We ran HSE on V4Cr (R-3m) and found that its density of states within about 0.2 eV of the Fermi energy is 1.004 states/eV per atom. We ran GGA-PBEsol on the Ga<sub>3</sub>InLa<sub>4</sub> (11-20) surface (R-3m) (film thickness 10.6 Å) (remark: doubtful: the cells may differ in a second way, such as a distortion that only some of them made, so their differences needn't come from the stated change) and found that its density of states within about 0.2 eV of the Fermi energy is 0.802 states/eV per atom. When the FeV<sub>3</sub>Nb<sub>2</sub> (10-10) surface (P6<sub>3</sub>/mmc) (film thickness 4.3 Å) is calculated with r²SCAN+rVV10, the density of states within about 0.2 eV of the Fermi energy is 1.083 states/eV per atom. When the Ru<sub>2</sub>LaGe<sub>2</sub> (100) surface (I4/mmm) (film thickness 4.3 Å) is calculated with r²SCAN+SOC, the density of states within about 0.2 eV of the Fermi energy is 0.980 states/eV per atom. When NbRhSb (F-43m) is calculated with HSE, the density of states within about 0.2 eV of the Fermi energy is 0.550 states/eV per atom, the spin polarization ratio near the Fermi energy is 93.98 % and the highest spin moment of any atom is 0.808 μ_B. When the In<sub>5</sub>P<sub>3</sub>As<sub>2</sub> (11-20) surface (R-3m) (film thickness 7.8 Å) is calculated with r²SCAN (remark: doubtful), the density of states within about 0.2 eV of the Fermi energy is 0.308 states/eV per atom. When the (110) surface of Rh3Cu7 (C2/m) (10.5 Å film) is calculated with WC, the density of states within about 0.2 eV of the Fermi energy is 1.036 states/eV per atom. When the RuV<sub>3</sub> (110) surface (Fm-3m) (film thickness 10.4 Å) is calculated with GGA-PBEsol, the density of states within about 0.2 eV of the Fermi energy is 0.998 states/eV per atom. We ran r²SCAN+SOC on the Al<sub>6</sub>Cu<sub>2</sub>Ru (10-11) surface (P-3m1) (film thickness 9.9 Å) and found that its density of states within about 0.2 eV of the Fermi energy is 0.467 states/eV per atom. When Al<sub>5</sub>NiCo<sub>4</sub> (P4/mmm) is calculated with HSE, the density of states within about 0.2 eV of the Fermi energy is 0.282 states/eV per atom. We ran HSE on Ag<sub>5</sub>Au<sub>3</sub> (I-4m2) and found that its density of states within about 0.2 eV of the Fermi energy is 0.205 states/eV per atom. We ran r²SCAN on a (100) film of Y4ScSb5 (about 14 Å thick ({310} on the underlying cubic axes), with La for the outermost Y) and found that its density of states within about 0.2 eV of the Fermi energy is 0.119 states/eV per atom. When the Ni<sub>5</sub>Pt<sub>6</sub>Mn (001) surface (P2/m) (film thickness 12.9 Å) is calculated with HISS (remark: doubtful: the cells may be in different spin or electronic states, so their differences needn't come from the stated change), the density of states within about 0.2 eV of the Fermi energy is 0.245 states/eV per atom and the spin polarization ratio near the Fermi energy is -1.58 %. We ran LDA on the (11-20) surface of Mo2C (R-3m) (8.9 Å film) and found that its density of states within about 0.2 eV of the Fermi energy is 0.848 states/eV per atom. We ran r²SCAN on Al<sub>3</sub>Ni<sub>2</sub>V (P4/mmm) and found that its density of states within about 0.2 eV of the Fermi energy is 0.425 states/eV per atom. When the (110) surface of TaPt (P4/mmm) (5.9 Å film) is calculated with BEEF-vdW, the density of states within about 0.2 eV of the Fermi energy is 0.795 states/eV per atom. We ran HSE on the CuCa<sub>2</sub>O<sub>2</sub>Cl<sub>2</sub> (100) surface (I4/mmm) (film thickness 3.8 Å) and found that its density of states within about 0.2 eV of the Fermi energy is 0.122 states/eV per atom. We ran r²SCAN on Al<sub>6</sub>Au<sub>3</sub>Co (P3m1) and found that its density of states within about 0.2 eV of the Fermi energy is 0.185 states/eV per atom. We ran GGA-PBEsol on a slab model of the (100) surface of AlMn (about 8 Å thick, orientation given in the ordered crystal's axes, with tin in place of the outermost aluminum) and found that its density of states within about 0.2 eV of the Fermi energy is 0.658 states/eV per atom, its spin polarization ratio near the Fermi energy is -3.04 % and its highest spin moment of any atom is 2.579 μ_B. We ran GGA-PBEsol on the CuCo<sub>2</sub>Ti<sub>3</sub> (10-10) surface (P-3m1) (film thickness 7.2 Å) and found that its density of states within about 0.2 eV of the Fermi energy is 1.085 states/eV per atom and its highest spin moment of any atom is 0.000 μ_B. When the Sn (0001) surface (P6<sub>3</sub>/mmc) (d<sub>slab</sub> = 22.7 Å, hydrogen termination) is calculated with GGA-PBEsol, the density of states within about 0.2 eV of the Fermi energy is 0.026 states/eV per atom. When MgCdSSe (P4/mmm) is calculated with vdW-DF3-opt1, the density of states within about 0.2 eV of the Fermi energy is 0.109 states/eV per atom. We ran GGA-PBEsol on the (010) surface of Pd4AuIn (C2/m) (7.8 Å film) (remark: doubtful) and found that its density of states within about 0.2 eV of the Fermi energy is 0.753 states/eV per atom. We ran r²SCAN+D3(BJ)-ATM on the Sn<sub>2</sub>Pd<sub>4</sub>YMg (11-20) surface (R-3m) (film thickness 6.9 Å) (remark: doubtful) and found that its density of states within about 0.2 eV of the Fermi energy is 0.464 states/eV per atom.